According to r2SCAN+rVV10, a free-standing α-Ga2O3(11-20) slab (corundum, R-3c) with 2 cation layers (bare slab, Miller indices for a 5.0 × 5.0 × 13.4 Å cell) (remark: not checked against measurements; it may have no barrier to the lower form; only metastable) has an effective coordination number (ECoN) of cation layer 1, counted from the surface (average of the two surfaces) of 4.5.
According to r2SCAN+rVV10, an unsupported (100) nanosheet comprising 8 cationic layers of t-ZrO2 (P42/nmc) (1 adsorbed HCl per face per 37 Å² surface unit cell, indices based on a 3.6 × 3.6 × 5.2 Å unit cell) (remark: not checked against measurements) has an effective coordination number (ECoN) of cation layer 1, counted from the surface (average of the two surfaces) of 5.8, an effective coordination number (ECoN) of cation layer 2, counted from the surface (average of the two surfaces) of 6.9, an effective coordination number (ECoN) of cation layer 3, counted from the surface (average of the two surfaces) of 6.45 and an effective coordination number (ECoN) of cation layer 4, counted from the surface (average of the two surfaces) of 6.6.